Computed values

Crystal, Symmetry, Case, Functional, Remark, Result
"dried a-SiO2 with strained, exposed Si sites and 1.4 free OH/nm²", -, "reaction Si3H8 → SiH2(SiH3)* + SiH3* (opening one of the surface's Si-O bonds), 1.45 nm² cell", optB88-vdW//r2SCAN+rVV10, r2SCAN+rVV10 missed its lab check on barriers; one patch of a glass that a learned potential made; the slab has a lower form, barrier height measured from the adsorbed state 1.18 eV; energy of the transition state with respect to the separated reactants 0.40 eV
I in place of one Si atom 5.4 Å below the Si-terminated C49-TiSi2(021) surface, -, axes a < c < b, BEEF-vdW on rescaled rev-vdW-DF2 geometries, the same calculation in rev-vdW-DF2 missed its lab check on pure metals; the real surface would probably be partly covered by its own adatoms, formation energy of substitutional I on the Si site relative to HI(g) − 1/2 H2(g) and Si(s) 3.72 eV
Si(001) with an overlayer of Si4O5N2, -, Si atom (bonded to 4 Si at 2.38 to 2.60 Å; 1.9 Å from the defect's centre; 4.1 Å into the Si from the interface) at a Si vacancy (charge 0; 5.1 Å into the Si from the interface) in a stack, HSE06 hybrid DFT, one small model of the interface, ground-state Si partial charge from intrinsic atomic orbitals -0.05 e
zirconium disilicide, Cmcm, -, rev-vdW-DF2, not checked against measurements, Δ_fG at T = 200 °C within the harmonic approximation -0.647 eV/atom; Δ_fG at T = 300 °C within the harmonic approximation -0.644 eV/atom; Δ_fG at T = 400 °C within the harmonic approximation -0.642 eV/atom
Sr2Cu2O5, Pbam, "r2SCAN structure, axes c < a < b", LAK, "it has a gap, or nearly one, in some functional, so may be no metal", Sharvin conductance per unit area through the (111) plane 0.106 ×10¹⁵ S/m²
zinc blende ZnTe, -, point defect Hf(Zn), G₀W₀@r2SCAN + r2SCAN+rVV10 relaxation energies, "spin-orbit coupling matters here, and is left out; less sure for a partly filled d or f shell; not converged with the cell's size; not checked against measurements", (+2/+1) double donor level above the valence band 1.29 eV
a-InGaZnO4, -, "O atom (neighbours Zn at 1.87 Å (which has 4 O), Zn at 1.92 Å (4 O), Zn at 1.94 Å (4 O), Zn at 2.14 Å (5 O); 2.47 Å from the defect) at interstitial H (charge -1; as H on metal; nearest metals Zn at 1.7 Å, Zn at 1.7 Å, Zn at 2.6 Å, Zn at 2.8 Å and Zn at 3.3 Å)", r2SCAN meta-GGA, "not checked against measurements; a learned potential made the glass; usually not the lowest form at this charge; includes a lasting rearrangement of the glass; without the cell's charged background, about 0.2 eV higher per unit of positive charge; with the core hole its sign may differ", "O 1s binding energy shift in the initial-state approximation, relative to the O mean in the pristine film -0.78 eV; initial-state O 1s core-level binding energy shift relative to the same atom in the defect-free structure -0.58 eV"
silicon dangling bond back-bonded to three silicon atoms near the interface of Si2N2O with Si(001), -, "1.0 Å into the Si from interface 2, total charge 0, reaction: Si-H + HF → Si-F + H2", r2SCAN + transition-state theory with a kT/h prefactor, one path at one site in one model; the bonds that change differ from those named; not checked against measurements, "log10(k_f/s⁻¹) with zero-point energy correction at 125 °C -5.4; log10(k_f/s⁻¹) with zero-point energy correction at 400 °C 2.3; log10 k_r (s⁻¹, ZPE-corrected, T = 125 °C) -13.3; log10 k_r (s⁻¹, ZPE-corrected, T = 400 °C) -2.4"
tetragonal rutile stannic oxide, -, "point defect Ga(Sn), charge +1, spin 1, about C2v symmetry, nucleus: O with 1 Ga at 1.98 Å and 2 Sn at 2.09 Å, 2.8 Å from the atom with the most spin, mean of 2 alike", HSE06 hybrid DFT, -, ¹⁷O hyperfine coupling (A_xx + A_yy + A_zz)/3 -3.30 MHz; ¹⁷O anisotropic HFCC A_aniso (A∥ = A_iso + 2A_aniso) -2.91 MHz; ¹⁷O NQCC 6.37 MHz; EFG asymmetry parameter η 0.15; N↑ − N↓ in the atom's Voronoi cell 0.047 electrons; integrated s spin density inside the atomic PAW sphere 0.001 electrons
an extra Ga atom in organosilicate glass (SiCOH) with one methyl group to three Si, -, Fermi level at mid-gap, r2SCAN meta-GGA, not checked against measurements; the glass is a bond-switching model, q of the most stable charge state 1 e
wurtzite indium(III) nitride, -, "point defect Si(i), with the pure elements as reservoirs", r2SCAN with HSE06 band edges, an unsure finite-size correction; a lower state may be missing; not checked against measurements, energy of defect formation with the Fermi level at the gap centre -1.12 eV; favored charge state for the Fermi level at the gap center 4 e
rock salt magnesia, -, "point defect F(O), charge +1, no free-carrier scattering, 1e20 defects/cm³", r2SCAN + T-matrix and Boltzmann transport, this method missed its lab check on dopants that give free carriers; the defect's scattering is probably a little low, lattice thermal conductivity κ_L at 200 K 78.1 W/(m·K); lattice thermal conductivity κ_L at 400 K 36.0 W/(m·K); lattice thermal conductivity κ_L at 600 K 22.8 W/(m·K)